DFT results

Task: estimate the PBEsol result for silver tungstate (Ag2WO4) (Fd-3m).
Answer: B0 86 GPa